Calculated properties

| crystal | symmetry | case | method | result |
|---|---|---|---|---|
| orthorhombic ordered LaCl1.5I1.5 | Amm2 | - | PBE+D3(BJ) | longest I bond length in the first coordination shell 3.896 Å |
| monoclinic ordered Cs0.5Rb0.5I4 | Pc | +2% biaxial strain in the (001) plane | DFT (PBE) | longest I bond length in the first coordination shell 3.275 Å; ε_⊥ (normal to the (001) plane) -1.145 % |
| monoclinic Ni2PI | Cm | +2.4% biaxial strain in the (001) plane | DFT (PBE) | longest I bond length in the first coordination shell 2.534 Å; ε_⊥ (normal to the (001) plane) -2.211 % |
| orthorhombic SbSeI | Pnma | - | PBE+D3(BJ) | longest I bond length in the first coordination shell 3.153 Å |
| orthorhombic AuTe2I | Pmma | - | DFT (PBEsol) | longest I bond length in the first coordination shell 4.080 Å |
| orthorhombic Cs2Pb2Br5I | Cmmm | -0.8% biaxial strain in the (010) plane | DFT (PBEsol) | longest I bond length in the first coordination shell 3.141 Å; ε_⊥ (normal to the (010) plane) 0.238 % |
| β-BiI | - | +0.5% uniaxial strain along [100] | r2SCAN+D3(BJ) | longest I bond length in the first coordination shell 3.124 Å |
| orthorhombic Sn2F3I | Cmcm | -0.5% uniaxial strain along [100] | DFT (PBEsol) | longest I bond length in the first coordination shell 3.808 Å; average Poisson strain 0.151 % |
| monoclinic ordered Hf0.5Ti0.5I4 | P2 | +1% uniaxial strain along [010] | PBE+D3(BJ) | longest I bond length in the first coordination shell 2.991 Å; average Poisson strain -0.193 % |